β-quartz SiO2 by SevenNet-0 (machine-learned potential) → energy difference ΔE with respect to the C2 phase -27.71 meV/atom